First-principles data

When tetragonal KLi$_{2}$SbSe$_{4}$ (I$\bar{4}$2m) is calculated with PET-OMAD-S (machine-learned potential), the volume is 26.7 Å³/atom.
When Mg3ZnC4N8 (R-3m) is calculated with r²SCAN, the volume is 10.8 Å³/atom.